Calculated properties

TASK on r2SCAN+rVV10 geometries predicts that 2H-MoSe₂ (space group P63/mmc) with Ge replacing 2.08% of the Se atoms (6.7×10²⁰ cm⁻³) (layered bulk, periodic dopants (q = 0), undoped r2SCAN+rVV10 cell, w/o SOC) (remark: not checked against measurements; one dopant per cell can't show mixed charge states) has a number of free carriers per dopant atom in the host bands of 0.00.
RPBE ΔSCF on r2SCAN+rVV10 geometries predicts that an I atom (bonded to Si) of intact adsorbed SiI4 on bare CoSi2(111), ending in a Si-Co-Si trilayer (coverage 0.91 per nm²) (remark: its lab check passed, but had no case like this; at best metastable, as a reacted form is lower; a charge-transfer final state, so the main line may lie higher) has an I 3d5/2 core-level binding energy relative to E_F (calibrated against one experimental peak) of 619.49 eV.
r2SCAN ΔSCF gives Cr on Ga's site in β-Ga2O3 (C2/m) (charge +3, on the Ga site with 4 O at 1.84 to 1.87 Å, atom: Ga with 4 O at 1.81 to 1.98 Å, 3.1 Å from the defect) (remark: such values missed their lab check, which had only other elements) a Ga 2p binding energy shift with respect to the corresponding site in the pristine bulk of 1.35 eV, a Ga 2p core-level binding energy shift relative to the average over Ga sites in the perfect crystal of 1.40 eV, an initial-state Ga 2p binding-energy shift with respect to the corresponding site in the pristine crystal of 1.45 eV and a final-state relaxation contribution to the Ga 2p BE shift from the perfect-lattice value at the same site of -0.10 eV.
HSE06-D3(BJ)//r2SCAN+rVV10 predicts that the reaction Zr(OiPr)3* + F* + iPrOH(g) → Zr(OiPr)4* + HF(g) at a top Zr atom (originally bonded to 6 F; already out on the surface, 6.4 Å from its lattice site) on F-terminated m-ZrO₂(1̄11) (18.0 F nm⁻²) (rebuilt surface geometry, in-plane cell area 1.33 nm²) (remark: not checked against measurements; includes a rearrangement of the surface; the surface has many rebuilt forms, and lower ones may exist; the surface is metastable, as it has a lower form) has an energy change on ligand uptake of 0.21 eV.
harmonic transition-state theory on r2SCAN+rVV10//rev-vdW-DF2 gives HI decomposition (HI* → H* + I*) over F-modified Ru(0001) with 11.8 F adatoms per nm² (surface cell area 1.02 nm²) (remark: the same calculation in rev-vdW-DF2 missed its lab check on clean surfaces' barriers) a decadic logarithm of the forward rate coefficient in s⁻¹ at 200 °C of 7.3, a decadic logarithm of the forward rate coefficient in s⁻¹ at 300 °C of 8.3, a decadic logarithm of the forward rate coefficient in s⁻¹ at 400 °C of 9.0 and a log10 of the reverse rate constant in s⁻¹ at 300 °C, per site at unit coverages of 3.2.
DFT (r2SCAN) gives an O atom (bonded to 2 In and 1 Zn; 2.14 Å from the defect) at interstitial H (charge -1; as a hydroxyl; nearest metals Zn at 2.6 Å, In at 2.8 Å, Ga at 2.8 Å, In at 2.8 Å and Zn at 2.9 Å) in amorphous In-Ga-Zn oxide (In:Ga:Zn = 3:1:2) (remark: not checked against measurements; a learned potential made the glass; it may ionize in a larger cell; metals trap two of the electrons, and in HSE06 such forms are almost never as stable as charge +1; without the cell's charged background, about 0.2 eV higher per unit of positive charge; with the core hole its sign may differ) an initial-state O 1s core-level binding energy shift relative to the O average in the defect-free film of -0.37 eV and an initial-state chemical shift of the O 1s XPS binding energy from the same atom's defect-free value of 0.14 eV.
ωB97M-V/SMD//B3LYP-D4 with 12 explicit outer waters predicts that the neutral complex [Mn(NO₃)₂(H₂O)₄] in water (pentagonal bipyramidal, sextet, ligand bound by 3 O; ligand, in any protonation state: nitrate) has a Σq_IAO(outer H2O) of 0.16 e.
LAK on r2SCAN geometries gives a Zn atom (bonded to 4 O; 3.23 Å from the defect) at an O vacancy holding one H (charge -1; as H on metal; the missing O was bonded to 1 Ga and 2 Zn; nearest metals Ga at 1.5 Å, Zn at 1.5 Å, Zn at 1.9 Å, Zn at 3.1 Å and Zn at 3.2 Å) in amorphous oxide of Ga and Zn in the atomic ratio 1:5 (remark: such values missed their lab check; a learned potential made the glass; it may ionize in a larger cell; metals trap two of the electrons, and in HSE06 such forms are almost never as stable as charge +1; the sign means little, as η is near 1) a ⁶⁷Zn C_Q of -23.8 MHz.